Computed values

r2SCAN+U run on fluorite-type manganese(II) fluoride finished: ΔHf = -2.93 eV per atom; vs experiment: MnF2 (P42/mnm): formation enthalpy -803 kJ/mol (298 K)
r2SCAN+rVV10 run on Br4CsIn (space group I-4) finished: ρ = 4.35 g cm⁻³, energy relative to competing phases = 26 meV/atom, atomization energy per atom = 2.95 eV per atom
r2SCAN+U run on CuFe2Li6O10 (space group P-1) finished: volume = 11.4 Å^3/atom
r2SCAN run on hexagonal triuranium octoxide finished: shear modulus = 40 GPa, modulus of elasticity in tension = 111 GPa; vs experiment: U3O8 (Amm2): Young's modulus 172.2 GPa (293 K)
r2SCAN run on KIrBr2F4 (space group C2/c) finished: net magnetic moment μ = 0.00 μ_B/atom
r2SCAN+rVV10 run on potassium tetrachlorochromate(II) (K2CrCl4) (space group P2_1/c) finished: calculated Eg = 0.74 eV
PBE run on TiWB2 (space group Amm2) finished: ρ = 10.17 g cm⁻³, atomization energy per atom = 7.33 eV per atom, D(EF) = 0.20 per eV per atom
HSE06 run on magnesium hexafluorosilicate (MgSiF6) (space group P312) finished: ΔHf = -3.41 eV per atom